Simulation summary

With GGA-PBEsol, we obtain for a nanosheet of InS [P63/mmc, #194] (4-layer-thick film) an E_vac − E_CBM of 4.9 eV.

With r²SCAN+D3(BJ), we obtain for a nanosheet of CdCl2 [R-3m, #166] (3-layer-thick film) an E_vac − E_CBM of 4.1 eV.

Calculations on a sheet of Ga2SeS [P63mc] (1 layer) with PBE+D3(BJ) (remark: doubtful) yield an E_vac − E_CBM of 3.7 eV.

Calculations on a nanosheet of W2SSe3 [C2/m, #12] (1L nanosheet) with DFT-LDA (remark: doubtful) yield an E_vac − E_CBM of 4.1 eV.

With GGA-PBEsol, we obtain for a (001)-oriented film of YbTe (≈12-Å-thick layer) (remark: 4f levels left out) an E_vac − E_CBM of 3.5 eV.

With DFT-LDA, we obtain for a nanosheet of GaIn3Se4 (remark: doubtful) an E_vac − E_CBM of 4.7 eV.

Calculations on the (11-20) facet of YLaO3 [P3m1, #156] (3.8-Å-thick slab) with GGA-PBEsol yield an E_vac − E_CBM of 1.5 eV.

Calculations on a sheet of Sb4S3Te3 [Cm] (2 layers) with PBE+D3 (remark: doubtful) yield an E_vac − E_CBM of 5.5 eV.

Calculations on the (100) surface of CsPbBr3 [I4/mcm] (16.2 Å film) with GGA-PBEsol yield an E_vac − E_CBM of 3.7 eV.

With r²SCAN+D3(BJ)-ATM, we obtain for the (1 0 0) facet of VTiO4 [P-421m, #113] (9.1-Å-thick slab) an E_vac − E_CBM of 5.5 eV.

With PBEsol+D3(BJ), we obtain for the (0 0 1) facet of tetragonal NaBH4 [P42/nmc, #137] (14.5-Å-thick slab) an E_vac − E_CBM of 0.9 eV.

With DFT-LDA, we obtain for a (110) film of BPC2 (about 11 Å thick ({112} on the underlying tetragonal axes), with Ga for the outermost B) an E_vac − E_CBM of 4.8 eV.